First-principles data

## Pd3Zn (P63/mmc), (0001) surface, 9.0 Å film
GGA-PBE results
average nearest-neighbor distance: 2.717 angstrom
vertical distance between the film's topmost and bottommost nuclei: 6.752 angstrom
closest atom–atom distance: 2.705 angstrom

## CsLuS2(11-20) (#166), 8.1 Å film
r²SCAN results
specific surface energy: 0.5 J/m²

## VW2NbS8 (#156)
PBE+D3(BJ) results
unit-cell edge length a: 3.187 angstrom
lattice parameter c: 23.84 angstrom

## zincblende tin monocarbide(110), 10.8 Å film, hydrogen-capped
HSE06@PBE results
calculated direct gap Eg,dir: 2.403 eV

## Si3Ge2Sn (#156), neutral V_Ge center (site 1 of 2), 24-atom cell
r²SCAN results
remark: doubtful
total spin magnetic moment of the cell: 0.444 μB
maximum site-projected spin moment: 0.100 μB

## InAlBi2 (Amm2), (010) surface, 12.1 Å film
PBE+D3(BJ) results
vacuum work function: 4.0 eV

## GaAlNP(11-20) (#156), 7.0 Å film
HSEsol results
calculated VBM–CBM gap: 2.1 eV

## Ge3Si7 (#1), neutral Si_i center, 30-atom cell
GGA-PBE results
displacement d_max of the most displaced host atom: 0.274 angstrom

## CuCrF4(100) (#65), 6.8 Å film
SevenNet-l3i5 (machine-learned potential) results
specific surface energy: 0.6 J/m²

## VSSe (#186), two-dimensional structure, 3 layers
PBE+D3(BJ) results
remark: doubtful
vacuum work function: 5.5 eV

## In3Al2GaN6 (#8)
LDA results
remark: doubtful: it includes the strain energy of another functional's geometry
formation energy per atom: -0.7 eV atom⁻¹

## Cd2AlGa3Se8 (#5)
TPSS results
remark: doubtful: it includes the strain energy of another functional's geometry
alloy formation enthalpy from the I-4 parent compounds CdGa2Se4 and CdAl2Se4: 0.284 meV atom⁻¹

## Sn4SeS7 (#156), two-dimensional structure, 2 layers
PBE+D3(BJ) results
remark: doubtful
electron affinity: 5.2 eV

## ZrMoN2 (#187), neutral V_N center (next to 3 Mo and 2 Zr), 32-atom cell
GGA-PBEsol results
density of states within about 0.4 eV of the Fermi energy: 0.450 states/eV per atom

## ZnO (zinc monoxide), (10-10) surface, 8.5 Å film
PET-MAD-S 1.6 (machine-learned potential) results
specific surface energy: 1.1 J/m²

## GaVC2(11-20) (#156), 5.1 Å film
GGA-PBEsol results
vacuum work function: 4.4 eV